Simulation summary

Calculations on GaInTe2 (C2/c) with the study of doping limits (r2SCAN+rVV10, against HSE06's band edges) yield a p-type doping limit above the valence-band top of -0.94 eV. With the study of doping limits (r2SCAN+rVV10, against HSE06's band edges), we obtain for Al4Tb3PrCa4Te16 (P-1) a p-type doping limit above the valence-band top of 0.87 eV, a n-type doping limit below the conduction-band bottom of 0.65 eV and a lower doping limit of 0.65 eV. Calculations on β-GaS (P6_3/mmc) with the study of doping limits (r2SCAN+rVV10, against HSE06's band edges) yield a p-type doping limit above the valence-band top of -0.45 eV, a n-type doping limit below the conduction-band bottom of -0.31 eV and a higher doping limit of -0.31 eV. With the study of doping limits (r2SCAN+rVV10, against HSE06's band edges), we obtain for Al3BiTe6 (P-31m) a p-type doping limit above the valence-band top of 0.01 eV and a n-type doping limit below the conduction-band bottom of 0.67 eV. Calculations on CuAg2PS4 (I-42m) with the study of doping limits (r2SCAN, against HSE06's band edges) yield a p-type doping limit above the valence-band top of -0.69 eV and a n-type doping limit below the conduction-band bottom of 0.63 eV. With the study of doping limits (r2SCAN+rVV10, against HSE06's band edges), we obtain for DyKSe2 (R-3m) a p-type doping limit above the valence-band top of -0.20 eV, a n-type doping limit below the conduction-band bottom of -0.76 eV and a higher doping limit of -0.20 eV. Calculations on Cu2ThP2 (P-3m1) with the study of doping limits (r2SCAN, against HSE06's band edges) yield a p-type doping limit above the valence-band top of -0.34 eV and a n-type doping limit below the conduction-band bottom of -0.78 eV. Calculations on chalcopyrite ZnSiP2 (I-42d) with the study of doping limits (r2SCAN, against HSE06's band edges) yield a p-type doping limit above the valence-band top of -0.06 eV, a n-type doping limit below the conduction-band bottom of -0.05 eV and a higher doping limit of -0.05 eV. With the study of doping limits (r2SCAN+rVV10, against HSE06's band edges), we obtain for In2Hg3As4Se12 (P-42c) a p-type doping limit above the valence-band top of 0.74 eV. With the study of doping limits (r2SCAN+rVV10, against HSE06's band edges), we obtain for Li2SiTeSe2 (Cmc2_1) a p-type doping limit above the valence-band top of 0.60 eV, a n-type doping limit below the conduction-band bottom of 0.70 eV and a lower doping limit of 0.60 eV. Calculations on Wadsley–Roth Nb9O25P (I-4) with the study of doping limits (r2SCAN, against HSE06's band edges) yield a p-type doping limit above the valence-band top of 1.78 eV and a n-type doping limit below the conduction-band bottom of -0.55 eV. Calculations on SnBa3S5 (P4/ncc) with the study of doping limits (r2SCAN, against HSE06's band edges) yield a p-type doping limit above the valence-band top of 0.81 eV, a n-type doping limit below the conduction-band bottom of 1.07 eV and a higher doping limit of 1.07 eV.